Computed values

With rev-vdW-DF2, we obtain for the surface reaction CH3C(CH)NC(CH2)NC(CH2)CH2* → CH3C(C)NC(CH2)NC(CH2)CH2* + H* over η2-CuAl(001) (Al/Cu termination, b < c < a setting) a transition-state C–H bond length for the bond being broken of 1.89 Å, a magnitude of the TS imaginary frequency with the slab atoms held fixed of 634 1/cm, a net charge on the adsorbate at the saddle point (Bader partitioning) of -3.61 e and a ΔZPE‡ (forward) of -0.18 eV.

Calculations on the reaction Ru(EtCp)(dmpd)* + O* → Ru(CH3C(CH2)CHC(CH2)CH2)(EtCp)* + OH* on Ru(10-15) precovered with 5.9 O per nm² (1.69 nm² cell, dmpd: 2,4-dimethylpentadienyl) with rev-vdW-DF2 (remark: the barrier may be far too high, as the path may not begin at the reactant's lowest pose; the layer rearranges into a higher form than its reference, and a lower one may exist; the search may have missed a lower arrangement of the layer) yield a transition-state C–H bond length for the bond being broken of 1.63 Å, a hydrogen-oxygen distance in the activated complex (bond being formed) of 1.08 Å, a magnitude of the TS imaginary frequency with the slab atoms held fixed of 428 1/cm, a net charge on the adsorbate at the saddle point (Bader partitioning) of -1.05 e and a ΔZPE‡ (forward) of -0.22 eV.

With rev-vdW-DF2, we obtain for CH3C(CH2)NH2* dissociation to CH2C(CH2)NH2* and H* on NiSi(010) with mixed Ni/Si termination (indexed with b < a < c) (remark: a much lower path may exist) a transition-state C–H bond length for the bond being broken of 1.41 Å, a magnitude of the TS imaginary frequency with the slab atoms held fixed of 825 1/cm, a net charge on the adsorbate at the saddle point (Bader partitioning) of -0.56 e and a ΔZPE‡ (forward) of -0.17 eV.

Calculations on the reaction Ru(acac)2(CO)2* → Ru(CH3C(O)CC(CH3)O)(acac)(CO)2* + H* on Al-terminated RuAl(100) precovered with 1.9 CH3CH(CH2)CH3 per nm² (1.61 nm² cell, acac: acetylacetonate) with rev-vdW-DF2 yield a transition-state C–H bond length for the bond being broken of 1.57 Å, a magnitude of the TS imaginary frequency with the slab atoms held fixed of 1084 1/cm, a net charge on the adsorbate at the saddle point (Bader partitioning) of -3.79 e and a ΔZPE‡ (forward) of -0.18 eV.

With rev-vdW-DF2, we obtain for (CH3)2NNH2* → CH3N(CH2)NH2* + H* on Co(0001) a transition-state C–H bond length for the bond being broken of 1.50 Å, a magnitude of the TS imaginary frequency with the slab atoms held fixed of 988 1/cm, a net charge on the adsorbate at the saddle point (Bader partitioning) of -0.12 e and a ΔZPE‡ (forward) of -0.17 eV.

With rev-vdW-DF2, we obtain for the reaction Mo(PhEt)2* → Mo(cyclo[C(CHCH3)CHCHCHCHCH])(PhEt)* + H* on Mo(321) precovered with 7.8 O per nm² (1.67 nm² cell, PhEt: ethylbenzene) a transition-state C–H bond length for the bond being broken of 1.61 Å, a magnitude of the TS imaginary frequency with the slab atoms held fixed of 850 1/cm, a net charge on the adsorbate at the saddle point (Bader partitioning) of -0.70 e and a ΔZPE‡ (forward) of -0.13 eV.

Calculations on the reaction CH3NH2* → CH2NH2* + H* on Al-terminated Ni2Al3(10-11) with rev-vdW-DF2 yield a transition-state C–H bond length for the bond being broken of 1.50 Å, a magnitude of the TS imaginary frequency with the slab atoms held fixed of 1349 1/cm, a net charge on the adsorbate at the saddle point (Bader partitioning) of -0.88 e and a ΔZPE‡ (forward) of -0.20 eV.

With rev-vdW-DF2, we obtain for the reaction Ir(CH2CHCHCH2)(Cp)* → Ir(cyclo[CCHCHCHCH])(CH2CHCHCH2)* + H* on Ir(211) precovered with 5.5 H per nm² (A = 1.82 nm²) a transition-state C–H bond length for the bond being broken of 1.51 Å, a magnitude of the TS imaginary frequency with the slab atoms held fixed of 869 1/cm, a net charge on the adsorbate at the saddle point (Bader partitioning) of -0.16 e and a ΔZPE‡ (forward) of -0.21 eV.

With rev-vdW-DF2, we obtain for the reaction HCOO* → CO2* + H* on Pt(111) a transition-state C–H bond length for the bond being broken of 1.23 Å, a magnitude of the TS imaginary frequency with the slab atoms held fixed of 167 1/cm, a net charge on the adsorbate at the saddle point (Bader partitioning) of -0.43 e and a ΔZPE‡ (forward) of -0.13 eV.

Calculations on CH3CH2CH2C(ads) → CH3CH2CHC(ads) + H(ads) on CoSi2(110) with mixed Co/Si termination with rev-vdW-DF2 yield a transition-state C–H bond length for the bond being broken of 1.72 Å, a magnitude of the TS imaginary frequency with the slab atoms held fixed of 737 1/cm, a net charge on the adsorbate at the saddle point (Bader partitioning) of -1.56 e and a ΔZPE‡ (forward) of -0.15 eV.

With rev-vdW-DF2, we obtain for the dissociation of N(CH3)2* into CH3NCH2* and H* on the Si-terminated Mo3Si(110) surface precovered with 11.8 Si atoms/nm² (A = 1.35 nm²) (remark: the barrier may be too low, as DFT didn't follow the whole path) a transition-state C–H bond length for the bond being broken of 2.10 Å, a magnitude of the TS imaginary frequency with the slab atoms held fixed of 68 1/cm, a net charge on the adsorbate at the saddle point (Bader partitioning) of -0.87 e and a ΔZPE‡ (forward) of -0.15 eV.

Calculations on the reaction Hf(MeCp)2* → Hf(cyclo[C(CH2)CHCHCHCH])(MeCp)* + H* on Hf/N-terminated HfN(100) with rev-vdW-DF2 (remark: the barrier may be too low, as DFT didn't follow the whole path) yield a transition-state C–H bond length for the bond being broken of 1.35 Å, a magnitude of the TS imaginary frequency with the slab atoms held fixed of 612 1/cm, a net charge on the adsorbate at the saddle point (Bader partitioning) of -0.46 e and a ΔZPE‡ (forward) of -0.15 eV.

Calculations on the CH3C(CH)CH3* → CH3C(C)CH3* + H* step on Al-terminated D0₂₃-ZrAl3(110) with rev-vdW-DF2 yield a transition-state C–H bond length for the bond being broken of 1.65 Å, a magnitude of the TS imaginary frequency with the slab atoms held fixed of 947 1/cm, a net charge on the adsorbate at the saddle point (Bader partitioning) of -1.85 e and a ΔZPE‡ (forward) of -0.19 eV.

Calculations on CH3CH(ads) → CH2CH(ads) + H(ads) on Ti5Si3(0001) with mixed Si/Ti termination with rev-vdW-DF2 (remark: the program warned about an electronic state) yield a transition-state C–H bond length for the bond being broken of 1.84 Å, a magnitude of the TS imaginary frequency with the slab atoms held fixed of 816 1/cm, a net charge on the adsorbate at the saddle point (Bader partitioning) of -1.20 e and a ΔZPE‡ (forward) of -0.15 eV.

Calculations on CH3CHCH3(ads) → CH3CHCH2(ads) + H(ads) on TiN(100) with mixed N/Ti termination with rev-vdW-DF2 yield a transition-state C–H bond length for the bond being broken of 1.77 Å, a magnitude of the TS imaginary frequency with the slab atoms held fixed of 618 1/cm, a net charge on the adsorbate at the saddle point (Bader partitioning) of -0.51 e and a ΔZPE‡ (forward) of -0.15 eV.

With rev-vdW-DF2, we obtain for HCHO* → HCO* + H*, Al/Cu-terminated θ-CuAl2(101) a transition-state C–H bond length for the bond being broken of 1.73 Å, a magnitude of the TS imaginary frequency with the slab atoms held fixed of 840 1/cm, a net charge on the adsorbate at the saddle point (Bader partitioning) of -1.52 e and a ΔZPE‡ (forward) of -0.17 eV.

Calculations on H atom transfer from adsorbed CH3CHCH2 to the Al-terminated NiAl(100) surface, leaving CH2CHCH2* with rev-vdW-DF2 yield a transition-state C–H bond length for the bond being broken of 1.73 Å, a magnitude of the TS imaginary frequency with the slab atoms held fixed of 656 1/cm, a net charge on the adsorbate at the saddle point (Bader partitioning) of -1.47 e and a ΔZPE‡ (forward) of -0.15 eV.

Calculations on CH2CCHCHCHCCH* → CHCCHCHCHCCH* + H* on Rh(100) with rev-vdW-DF2 yield a transition-state C–H bond length for the bond being broken of 1.56 Å, a magnitude of the TS imaginary frequency with the slab atoms held fixed of 803 1/cm, a net charge on the adsorbate at the saddle point (Bader partitioning) of -0.70 e and a ΔZPE‡ (forward) of -0.10 eV.

Calculations on CH2C* → CHC* + H* on C-precovered, Al-terminated Al3Ti(110) (10.7 C/nm²) (A = 1.4 nm²) with rev-vdW-DF2 (remark: the layer has a lower arrangement that the search missed; the surface itself rearranges; counts from the reactant's rearranged layer; may include a further rebuilding of the surface) yield a transition-state C–H bond length for the bond being broken of 1.50 Å, a magnitude of the TS imaginary frequency with the slab atoms held fixed of 513 1/cm and a ΔZPE‡ (forward) of -0.14 eV.